Calculated properties

With DFT (r2SCAN), we obtain for the (001) surface of Ti2TcO6 [P2/m] an E$_{surf}$ of 1.37 J/m2.

Calculations on a (101)-oriented monoclinic lead chromate surface (without spin polarization) with r2SCAN+rVV10 yield an E$_{surf}$ of 0.35 J/m2.

With DFT (r2SCAN), we obtain for the (101) surface of Ti2BC [Cmcm] an E$_{surf}$ of 2.24 J/m2.

Calculations on a (310)-oriented As$_{2}$GePb surface [I-42d, No. 122] with r2SCAN+rVV10 (remark: perhaps lowered by a distortion) yield an E$_{surf}$ of 0.45 J/m2.

Calculations on the (10-11) surface of Ti2Cr2GaC3 [P63/mmc] with DFT (r2SCAN) yield an E$_{surf}$ of 2.15 J/m2.

With DFT (r2SCAN), we obtain for a (2-1-16)-oriented B$_{3}$CsF$_{12}$Mg surface [R-3, No. 148] an E$_{surf}$ of 0.15 J/m2.

Calculations on the (11-2) surface of Fe7Al [C2/m] with DFT (r2SCAN) yield an E$_{surf}$ of 2.50 J/m2.

Calculations on a (111)-oriented zinc-blende vanadium nitride surface [F-43m, No. 216] with DFT (r2SCAN) yield an E$_{surf}$ of 1.49 J/m2.

With DFT (r2SCAN), we obtain for a (10-11)-oriented C$_{5}$TaW$_{4}$ surface [R3m, No. 160] an E$_{surf}$ of 3.31 J/m2.

With DFT (r2SCAN), we obtain for a (170)-oriented Al$_{2}$NiSc surface [Cmcm, No. 63] (without spin polarization) an E$_{surf}$ of 1.75 J/m2.

With r2SCAN+rVV10, we obtain for the (100) surface of Th2COTe [Cccm] (another cut) (remark: may be polar) an E$_{surf}$ of 1.61 J/m2.

Calculations on a (310)-oriented Si$_{3}$Ta$_{4}$ surface [I-43d, No. 220] with DFT (r2SCAN) yield an E$_{surf}$ of 1.95 J/m2.

With DFT (r2SCAN), we obtain for a (001)-oriented CuTe$_{5}$Y$_{3}$ surface [Cm, No. 8] (remark: may be polar) an E$_{surf}$ of 0.41 J/m2.

Calculations on a (10-12)-oriented Al$_{9}$Ca$_{4}$Mn$_{3}$Y$_{2}$ surface [P-3m1, No. 164] with DFT (r2SCAN) yield an E$_{surf}$ of 1.18 J/m2.

Calculations on the (331) surface of TiFeCoSi [F-43m] with DFT (r2SCAN) yield an E$_{surf}$ of 2.50 J/m2.

With DFT (r2SCAN), we obtain for a (100)-oriented GaGe$_{2}$Ru$_{3}$ surface [P4/mmm, No. 123] an E$_{surf}$ of 1.86 J/m2.